Simulation summary

TASK run on Zn replacing Hf near the interface of an amorphous HfO2 layer on amorphous InGa3Zn2O8, d = 2.5 Å from interface 2 into a-HfO2, local coordination 6 × O (remark: one site in one model; shallow levels aren't counted; includes a wider rearrangement of the stack) finished: stable defect charge at E_F − E_V = 0, with E_V that of a-InGa3Zn2O8 = 3 e, thermodynamically stable charge state for E_F at the a-InGa3Zn2O8 CBM = -2 e
HISS run on near-interfacial O_i defect in an a-Al2O3/a-InGa3Zn2O8 stack, 0.8 Å into amorphous InGa3Zn2O8 from interface 1, bonded to 1 O + 1 Zn at charge +1 and to 1 Al + 1 Ga + 1 Zn at charge -2 (remark: one site in one model; shallow levels aren't counted; includes a wider rearrangement of the stack; the defect moves or rebonds away from this site; its depth differs with its charge) finished: stable defect charge at E_F − E_V = 0, with E_V that of a-InGa3Zn2O8 = 1 e, thermodynamically stable charge state for E_F at the a-InGa3Zn2O8 CBM = -2 e